1. Si(OH)$_{3}$–OSi(OH)$_{3}$ + H$_{3}$O⁺(aq) (Si–O acid hydrolysis, SiO$_{2}$ cluster model), 1 further explicit water, etchant at 1 mol/L, associative path: LC-ωPBE-D3(BJ)/SMD//B3LYP-D4 (remark: this method missed its lab check; in ωB97M-V/SMD it lies below a neighboring minimum, so is no barrier from that side; with so few waters the separated reactants lie too high, so the etchant seems too reactive) Gibbs free energy of the first transition state (Si-O bond formation and H transfer) relative to the separated reactants at 25 °C 73.5 kJ mol⁻¹
2. Si(OH)$_{3}$–OSi(OH)F$_{2}$ + H$_{3}$O⁺(aq) (Si–O acid hydrolysis, SiO$_{2}$ cluster model), 3 added explicit waters, c(etchant) = 1 mol/L, along the associative path: LC-ωPBE-D3(BJ)/SMD//B3LYP-D4 (remark: this method missed its lab check; in ωB97M-V/SMD it lies below a neighboring minimum, so is no barrier from that side; probably too high, as the hydronium must stay beside the bond) relative Gibbs energy of TS1 (Si-O formation, 25 °C, separated reactants taken as zero) 71.5 kJ mol⁻¹, ΔG(separated reactants → TS2) at 25 °C (H transfer) 83.5 kJ mol⁻¹, relative Gibbs energy of TS3 (Si-O scission and H transfer, 25 °C, separated reactants = 0) 86.3 kJ mol⁻¹
3. the aqueous cleavage of the Ge-O bond of GeF3-OSiH3 (a cluster model of SiGe's oxide) by F⁻, 3 further explicit waters, etchant at 1 mol/L, associative path: PBE0-D3(BJ)/SMD//B3LYP-D4 (remark: this method missed its lab check; no saddle was found, so a constrained structure stands in for it; in ωB97M-V/SMD it lies below a neighboring minimum, so is no barrier from that side) Gibbs free energy of the first transition state (Ge-O bond formation and H transfer) relative to the separated reactants at 25 °C 41.7 kJ mol⁻¹
4. aqueous cleavage of the Si-Si bond of SiH2(OH)-SiH2CH3 (a cluster model of carbon-doped silicon) by F⁻, 3 added explicit waters, c(etchant) = 1 mol/L, along the associative path: r2SCAN-D4/SMD//B3LYP-D4 (remark: this method missed its lab check; no saddle was found, so a constrained structure stands in for it) relative Gibbs energy of TS1 (Si-F formation, 25 °C, separated reactants taken as zero) 44.7 kJ mol⁻¹
5. aqueous reaction of water with the SiGe model cluster SiH(GeH$_{3}$)(SiH$_{3}$)-GeH$_{3}$ that breaks the Si–Ge bond, pure water, 3 explicit water molecules added, via the associative pathway: ωB97M-V/C-PCM//B3LYP-D4 (remark: this method missed its lab check; in ωB97M-V/SMD it lies below a neighboring minimum, so is no barrier from that side) free energy of TS1 with respect to the isolated reactants at 25 °C (Si–O formation with 2 H transfers) 121.3 kJ mol⁻¹
6. splitting of Si(CH$_{3}$)$_{2}$F–OSiH$_{3}$ (a cluster mimicking low-k organosilica) at the Si–O bond by H$_{3}$PO$_{4}$ under aqueous conditions, 3 added explicit waters, c(etchant) = 1 mol/L, along the associative path: ωB97M-V/SMD//B3LYP-D4 (remark: this method missed its lab check; in ωB97M-V/SMD it lies below a neighboring minimum, so is no barrier from that side) relative Gibbs energy of TS1 (Si-O formation, 25 °C, separated reactants taken as zero) 75.4 kJ mol⁻¹
7. the aqueous cleavage of the Si-Br bond of Si(SiH3)3-Br (a cluster model of silicon after a halogen's etch) by F⁻, 3 further explicit waters, etchant at 1 mol/L, associative path: DLPNO-CCSD(T)/CBS//B3LYP-D4 plus ωB97M-V/SMD solvation (remark: this method missed its lab check; no saddle was found, so a constrained structure stands in for it; in ωB97M-V/SMD it lies below a neighboring minimum, so is no barrier from that side) relative Gibbs energy of TS1 (Si-F formation, 25 °C, separated reactants taken as zero) 40.6 kJ mol⁻¹
8. cleavage of the Si–C bond in Si(OH)$_{3}$-CH$_{2}$SiH$_{3}$ (model cluster for SiC or SiCO) by aqueous F⁻, 3 added explicit waters, c(etchant) = 1 mol/L, along the associative path: PBE0-D3(BJ)/SMD//B3LYP-D4 (remark: this method missed its lab check; in ωB97M-V/SMD it lies below a neighboring minimum, so is no barrier from that side) relative Gibbs energy of TS1 (Si-F formation, 25 °C, separated reactants taken as zero) 50.5 kJ mol⁻¹
9. aqueous-phase silicon–nitrogen bond hydrolysis assisted by NH$_{3}$ in silicon nitride modeled as the Si(NH$_{2}$)$_{3}$-NHSiH$_{3}$ cluster, 3 added explicit waters, c(etchant) = 1 mol/L, along the associative path: ωB97M-V/C-PCM//B3LYP-D4 (remark: this method missed its lab check; in ωB97M-V/SMD it lies below a neighboring minimum, so is no barrier from that side) Gibbs free energy of the first transition state (Si-O bond formation and H transfer) relative to the separated reactants at 25 °C 76.9 kJ mol⁻¹
10. Si–N bond cleavage in the silicon nitride cluster model SiF$_{3}$-N(SiH$_{3}$)$_{2}$ by F⁻ with NH$_{4}$⁺ in aqueous solution, microsolvated by 3 additional H2O, c(preassociated etchant) = 1 mol/L, associative path: ωB97M-V/C-PCM//B3LYP-D4 (remark: this method missed its lab check; no saddle was found, so a constrained structure stands in for it; in ωB97M-V/SMD it lies below a neighboring minimum, so is no barrier from that side) relative Gibbs energy of TS1 (Si-F formation, 25 °C, separated reactants taken as zero) 33.6 kJ mol⁻¹
11. reaction SiH$_{2}$(OH)-SiH$_{2}$OH + H2O (Si-Si cleavage, aqueous, Si cluster model), pure water, 3 explicit water molecules added, via the associative pathway: ωB97M-V/SMD//B3LYP-D4 (remark: this method missed its lab check; in ωB97M-V/SMD it lies below a neighboring minimum, so is no barrier from that side) free energy of TS1 with respect to the isolated reactants at 25 °C (Si–O formation with 2 H transfers) 87.8 kJ mol⁻¹
12. Si–C bond oxidation by H$_{2}$O$_{2}$ in aqueous solution for the SiF$_{3}$-CH$_{3}$ cluster model of low-k organosilicate glass, stepwise oxidation mechanism, 3 additional explicit waters, etchant concentration 1 mol/L: LC-ωPBE-D3(BJ)/SMD//B3LYP-D4 (remark: this method missed its lab check; in ωB97M-V/SMD it lies below a neighboring minimum, so is no barrier from that side) Gibbs free energy of the first transition state (Si-O bond formation and H transfer) relative to the separated reactants at 25 °C 51.1 kJ mol⁻¹
13. Si-F cleavage reaction between the OH⁻ anion and halogen-etched silicon in aqueous media (cluster model: Si(SiH$_{3}$)$_{3}$-F), 1 further explicit water, etchant at 1 mol/L, associative path: LC-ωPBE-D3(BJ)/SMD//B3LYP-D4 (remark: this method missed its lab check; no saddle was found, so a constrained structure stands in for it; with so few waters the separated reactants lie too high, so the etchant seems too reactive) Gibbs free energy of the first transition state (Si-O bond formation and H transfer) relative to the separated reactants at 25 °C 31.8 kJ mol⁻¹
14. the aqueous cleavage of the Ge-Ge bond of Ge(GeH3)(SiH3)(OH)-GeH3 (a cluster model of SiGe) by F⁻, 3 further explicit waters, etchant at 1 mol/L, direct path with no adduct: PBE0-D3(BJ)/SMD//B3LYP-D4 (remark: this method missed its lab check; the vibrations don't confirm a saddle) G(TS1) − G(separated reactants) for Ge-F formation and Ge-Ge cleavage at 25 °C 127.2 kJ mol⁻¹
15. wet-chemical oxidation of the Ge–Ge bond in the germanium model Ge(OH)$_{3}$-GeH$_{3}$ with aqueous H$_{2}$O$_{2}$ as the oxidant, stepwise oxidation mechanism, 3 additional explicit waters, etchant concentration 1 mol/L: LC-ωPBE-D3(BJ)/SMD//B3LYP-D4 (remark: this method missed its lab check; in ωB97M-V/SMD it lies below a neighboring minimum, so is no barrier from that side) free energy of TS1 with respect to the isolated reactants at 25 °C (Ge–O formation with 2 H transfers) 78.8 kJ mol⁻¹
16. Si-Si oxidation in SiH$_{2}$(OH)-Si(GeH$_{3}$)$_{3}$ (SiGe model cluster) by H$_{2}$O$_{2}$(aq), stepwise oxidation mechanism, 3 additional explicit waters, etchant concentration 1 mol/L: PBE0-D3(BJ)/SMD//B3LYP-D4 (remark: this method missed its lab check; in ωB97M-V/SMD it lies below a neighboring minimum, so is no barrier from that side) free energy of TS1 with respect to the isolated reactants at 25 °C (Si–O formation with 2 H transfers) 73.3 kJ mol⁻¹, G(TS2, 2 H transfers) − G(separated reactants) at 25 °C 73.9 kJ mol⁻¹
17. Si(OSiH$_{3}$)F$_{2}$-OSiH$_{3}$ + NH$_{4}$⁺/F⁻ (aqueous Si–O cleavage, SiO$_{2}$ cluster model), microsolvated by 3 additional H2O, c(preassociated etchant) = 1 mol/L, associative path: LC-ωPBE-D3(BJ)/SMD//B3LYP-D4 (remark: this method missed its lab check; in ωB97M-V/SMD it lies below a neighboring minimum, so is no barrier from that side) relative Gibbs energy of TS1 (Si-F formation, 25 °C, separated reactants taken as zero) 18.5 kJ mol⁻¹, Gibbs free energy change at 25 °C on going from the separated reactants to transition state 4 (breaking of the Si-O bond) 37.7 kJ mol⁻¹
18. Si(OH)$_{2}$F–OSiH$_{3}$ + H$_{3}$O⁺(aq) (Si–O acid hydrolysis, SiO$_{2}$ cluster model), 1 further explicit water, etchant at 1 mol/L, associative path: r2SCAN-D4/SMD//B3LYP-D4 (remark: this method missed its lab check; in ωB97M-V/SMD it lies below a neighboring minimum, so is no barrier from that side; with so few waters the separated reactants lie too high, so the etchant seems too reactive) Gibbs free energy of the first transition state (Si-O bond formation and H transfer) relative to the separated reactants at 25 °C 73.5 kJ mol⁻¹
19. the aqueous cleavage of the B-O bond of [BF2(OH)-OH]⁻ by HF, 3 further explicit waters, etchant at 1 mol/L, dissociative path: ωB97M-V/SMD//B3LYP-D4 (remark: this method missed its lab check; no saddle was found, so a constrained structure stands in for it) Gibbs energy of the first transition state relative to the separated reactants (B-O breaks, 25 °C) 54.3 kJ/mol, G(TS2) − ΣG(isolated reactants) for the B–F bond-forming step at 25 °C 62.0 kJ mol⁻¹
20. cleavage of the Si–Ge bond by aqueous F⁻ in the SiH$_{2}$F-GeH$_{3}$ cluster model of SiGe, 3 added explicit waters, c(etchant) = 1 mol/L, along the associative path: ωB97M-V/C-PCM//B3LYP-D4 (remark: this method missed its lab check; no saddle was found, so a constrained structure stands in for it; in ωB97M-V/SMD it lies below a neighboring minimum, so is no barrier from that side) relative Gibbs energy of TS1 (Si-F formation, 25 °C, separated reactants taken as zero) 37.4 kJ mol⁻¹
21. the aqueous cleavage of the Si-Ge bond of SiF3-GeH3 (a cluster model of SiGe) by OH⁻, 3 further explicit waters, etchant at 1 mol/L, associative path: ωB97M-V/SMD//B3LYP-D4 (remark: this method missed its lab check; no saddle was found, so a constrained structure stands in for it) relative Gibbs energy of TS1 (Si-O formation, 25 °C, separated reactants taken as zero) 42.0 kJ mol⁻¹, Gibbs free energy of TS4 (Si–O bond formation) relative to the separated reactants at 25 °C -31.0 kJ mol⁻¹
22. the aqueous cleavage of the Ge-H bond of GeH(GeH3)F-H (a cluster model of germanium) by water, 3 further explicit waters, in pure water, associative path: ωB97M-V/C-PCM//B3LYP-D4 (remark: this method missed its lab check; no saddle was found, so a constrained structure stands in for it) relative Gibbs energy of TS1 (Ge-O formation, 25 °C, separated reactants taken as zero) 31.6 kJ mol⁻¹
23. the aqueous cleavage of the Si-O bond of Si-OH at a corner of the cube Si8O12, whose other corners bear H (a cluster model of SiO2) by HF2⁻, 3 further explicit waters, etchant at 1 mol/L, associative path: LC-ωPBE-D3(BJ)/SMD//B3LYP-D4 (remark: this method missed its lab check; in ωB97M-V/SMD it lies below a neighboring minimum, so is no barrier from that side) Gibbs free energy of the first transition state (Si-F bond formation and H transfer) relative to the separated reactants at 25 °C 13.1 kJ mol⁻¹
24. aqueous-phase water attack that cleaves the Si-O bond of a low-k carbon-doped oxide model (the Si(CH$_{3}$)(OH)$_{2}$-OSi(OH)$_{3}$ cluster), pure water, 3 explicit water molecules added, via the associative pathway: PBE0-D3(BJ)/SMD//B3LYP-D4 (remark: this method missed its lab check; in ωB97M-V/SMD it lies below a neighboring minimum, so is no barrier from that side) free energy of TS1 with respect to the isolated reactants at 25 °C (Si–O formation with 2 H transfers) 90.7 kJ mol⁻¹, G$_{rel}$ of transition state 2 (H transfer and Si–O bond rupture, 25 °C, zero at the isolated reactants) 97.1 kJ mol⁻¹